Calculated properties

crystal  symmetry  case  functional  ionization potential [eV]
(010) monoclinic RbLiCdS2 surface  No. 12  4.2 Å thick film  DFT-PBEsol  4.89